[DFT-r2SCAN] CdSe3TeZn3 (P3m1, #156): electron effective mass = 0.10 mₑ
[PBEsol+D3(BJ)] Al4As2InP3 (R3m, #160): electron effective mass = 0.34 mₑ
[WC] AgGaGeSe4 (I-4, #82): electron effective mass = 0.11 mₑ
[WC] Na3F2Cl (P-3m1): electron effective mass = 0.52 mₑ